a shorted capacitor of wurtzite AlN (0001) between Al(111) electrodes (8 cation planes thick, fcc Al strained to fit the film, abrupt single-domain model, polarized from bottom to top, with one N moved from the film's outermost layer into the electrode at the top interface, one per 58 Å², neutral cell) was studied in r²SCAN+rVV10 (remark: not checked against measurements; an electrode reconstructed), where its distance from the emptied site to the nearest N (after relaxation) equals 2.98 Å, its distance from the emptied site to the nearest Al (after relaxation) equals 1.80 Å and its distance from the moved N to the nearest Al (after relaxation) equals 1.86 Å.